First-principles data

RbMnSb in P4/nmm by r2SCAN+rVV10 and PBEsol+U => high-frequency dielectric constant 8.21, vibrational part of the static dielectric constant 2.79, real part of the refractive index 2.87, refractive index anisotropy (Δn) 0.545, below-bandgap Fresnel reflectance 0.233, electronic polarisability 15.7 Å³ per formula unit
AsIn₂P in P4̄m2, tetragonal by r2SCAN+SOC (remark: The undoped crystal's own electrons and holes change the coefficient by 10 μV/K or more up to 10¹⁸ per cm³ at 600 K and up to 10¹⁹ at 900 K, and the second set's often at heavier doping and lower temperature too. Those values hang on the gap, and on giving electrons and holes the same relaxation time. r2SCAN usually makes a gap too narrow. HSE06 gives these bands a gap of 0.81 eV) => intrinsic Seebeck coefficient at 300 K with DOS scattering -849 uV/K, intrinsic Seebeck coefficient at 600 K with DOS scattering -402 uV/K, intrinsic Seebeck coefficient at 900 K with DOS scattering -253 uV/K
BP₂Rb₃ in C2/c, monoclinic by HSE06 => high-frequency dielectric constant 4.00, real part of the refractive index 2.00, refractive index anisotropy (Δn) 0.420, below-bandgap Fresnel reflectance 0.111, electronic polarisability 22.8 Å³ per formula unit
ullmannite-type IrSbSe in P213, electrons by r2SCAN+SOC (remark: The undoped crystal's own electrons and holes change the coefficient by 10 μV/K or more up to 10¹⁸ per cm³ at 900 K, and the second set's often at heavier doping and lower temperature too. Those values hang on the gap, and on giving electrons and holes the same relaxation time. r2SCAN usually makes a gap too narrow. HSE06 gives these bands a gap of 1.82 eV) => Seebeck coefficient at 300 K and a carrier concentration of 1e+18 cm⁻³ -666 uV/K, Seebeck coefficient at 300 K and a carrier concentration of 1e+19 cm⁻³ -468 uV/K, Seebeck coefficient at 300 K and a carrier concentration of 1e+20 cm⁻³ -275 uV/K, Seebeck coefficient at 300 K and a carrier concentration of 1e+21 cm⁻³ -114 uV/K
LaYO3 in C2 by r²SCAN => highest linear electro-optical (Pockels) coefficient 0.49 pm/V, max. electro-optic FOM (n³r) 3.79 pm/V, highest n³r normalized by the relative permittivity in the field direction 0.25 pm/V
FO₄PTi in C2/c, monoclinic, p-type conduction by r2SCAN+SOC => maximum S²σ/τ at 300 K 16 ×10¹⁰ W/(m K² s), maximum S²σ/τ at 600 K 23 ×10¹⁰ W/(m K² s), maximum S²σ/τ at 900 K 26 ×10¹⁰ W/(m K² s)
BaDy2CuO5 in Pnma, at 300 K by r²SCAN => phonon thermal conductivity 4.2 W/m-K, isotopically pure κ_ph 4.3 W/m-K, lattice contribution to the thermal conductivity with 100 nm grains 2.8 W/m-K, lattice contribution to the thermal diffusivity 1.7 mm²/s, isochoric heat capacity Cv 2.56 MJ/(m³ K), anharmonic phonon linewidth as a percentage of phonon frequency (weighted by heat capacity) 2.2
HfZr2Se6 in P-3m1, electrons by HSE06+SOC => Seebeck coefficient at 600 K and a carrier concentration of 1e+18 cm⁻³ -659 uV/K, Seebeck coefficient at 600 K and a carrier concentration of 1e+19 cm⁻³ -464 uV/K, Seebeck coefficient at 600 K and a carrier concentration of 1e+20 cm⁻³ -270 uV/K, Seebeck coefficient at 600 K and a carrier concentration of 1e+21 cm⁻³ -107 uV/K
aluminate sodalite Al₆Cd₄O₁₂S by r²SCAN => high-frequency dielectric constant 3.07, vibrational part of the static dielectric constant 3.59, real part of the refractive index 1.75, refractive index anisotropy (Δn) 0.000, below-bandgap Fresnel reflectance 0.075, electronic polarisability 33.7 Å³ per formula unit
matlockite-type BaBrF in P4/nmm by r2SCAN+rVV10 => u_rms,∥c(Ba, 298 K) 0.109 angstrom, Ba RMS displacement ⊥ c at 298 K 0.095 angstrom, u_rms,∥c(Br, 298 K) 0.120 angstrom, Br RMS displacement ⊥ c at 298 K 0.117 angstrom, u_rms,∥c(F, 298 K) 0.117 angstrom, F RMS displacement ⊥ c at 298 K 0.113 angstrom
CuMg₅O₆ in C2/m, monoclinic, T = 600 K by r²SCAN => median mean free path of heat-carrying phonons 18 nm, median velocity of the phonons responsible for heat conduction 5.2 km/s, thermal-conductivity-weighted median phonon lifetime 3.6 ps
NiPt₃Si₄ in P2₁/m, monoclinic by r²SCAN => electron–phonon coupling constant λ 0.36, percentage of the electron-phonon coupling constant λ from the three lowest branches 15 %, T_c 0.12 K, superconducting critical temperature T_c (anisotropic calculation) 0.16 K, T_c^McMillan 0.14 K, Tc (Allen-Dynes) 0.14 K
Ca₃IrN₃ in Cmcm, orthorhombic, T = 300 K by r²SCAN => cubic-to-harmonic force ratio in percent at classical thermal displacements 18, Γ_4ph as a percentage of Γ_total for heat-carrying phonons 5, coherence contribution to lattice thermal conductivity in percent 4
HgSe₂Zn in Pna2₁, orthorhombic, CB electrons by HSE06+SOC => maximum S²σ/τ at 300 K 1.1 ×10¹⁰ W/(m K² s), maximum S²σ/τ at 600 K 3.1 ×10¹⁰ W/(m K² s), maximum S²σ/τ at 900 K 5.6 ×10¹⁰ W/(m K² s)
O₁₁P₂Te₃ in P2₁/c, monoclinic by r²SCAN => ω_LO,max 1172 cm-1
BaN₈SrV₄ in P3̄1m, trigonal, T = 300 K by r²SCAN => phonon frequency at which cumulative κ_lat reaches 50% of the total 58 cm-1, phonon frequency at which cumulative κ_lat reaches 90% of the total 299 cm-1